First-principles data

| Formula | System | Functional | Remark | Result |
|---|---|---|---|---|
| clean Si(001)-2×1 | band of the twist of GeH2 bonded to two Ge (one mode per cell) at the reacting site after the step Ge2H6(g) → Ge2H5* + H* (at the two atoms of one dimer (bare Si and bare Ge)), 2.4 nm² cell | PBEsol | not checked against measurements; the product may have lower forms; rough, from few k-points | in-plane IR intensity per cell (x + y) 7.2 km/mol |
| alpha-cristobalite SiO2 (101) surface carrying 4.9 × 10¹⁴ single silanols/cm² | band of the Si-O stretch of O bonded to Ru and Si (one mode per cell) at the reacting site after the step O-H* + RuCp2 → O-Ru(C5H5)* + CpH, A_cell = 1.6 nm² | rev-vdW-DF2 | not checked against measurements; the product may have lower forms | infrared intensity per cell for polarization perpendicular to the surface 220 km/mol |
| amorphous InGaZnO4 with 6.9 OH per nm² | band of the O-H stretch of hydrogen-bonded OH bonded to two Zn (one mode per cell) at the reacting site after the step O-HfCl3* + H2O → O-HfCl2(OH)* + HCl (earlier: HfCl4 binds at O-H and loses Cl as HCl), 1.2 nm² cell | rev-vdW-DF2 | not checked against measurements; one small patch, and a learned potential made the glass; other bonds also changed, which the equation doesn't show; the product may have lower forms | infrared intensity per cell for polarization perpendicular to the surface 31 km/mol |
| β-Si3N4(0001) surface terminated with 6.0 NH2 and 6.0 NH per nm² | band of the scissor of NH2 bonded to Si (2 modes per cell) at the reacting site after the step N-H* + Ru(EtCp)(dmpd) → N-Ru(EtCp)* + Hdmpd (dmpd = 2,4-dimethylpentadienyl), A_cell = 1.5 nm² | rev-vdW-DF2 | not checked against measurements; the product may have lower forms | infrared intensity per cell for polarization perpendicular to the surface 7.2 km/mol |